1. 2×1-reconstructed clean Si(001) surface at +3.0% biaxial in-plane strain, reaction Si2H6(g) → SiH3* + SiH3* (dissociative adsorption; the two halves go to facing atoms of two dimer rows) at whichever two nearby dimer atoms give the lowest path (bare Si and bare Si), 2.51 nm² simulation cell: transition-state theory on r2SCAN+rVV10 (remark: this method missed its lab check on barriers; a bare dimer is flat rather than buckled in some state; a barrierless path may exist; a spin crossing wasn't calculated; on this stretched face a flat dimer may be lower) log10(rate/s⁻¹) per free site from the gas at 1 Torr, 400 °C 2.8, log10(rate/s⁻¹) per free site from the gas at 1 Torr, 600 °C 2.8, log10(rate/s⁻¹) per free site from the gas at 1 Torr, 800 °C 2.8, log10(rate/s⁻¹) per free site from the gas at 1 Torr, 1000 °C 2.8, log₁₀ of the first-order rate constant for reaction from the adsorbed state, in s⁻¹, at 400 °C 9.1, log₁₀ of the first-order rate constant for reaction from the adsorbed state, in s⁻¹, at 600 °C 10.0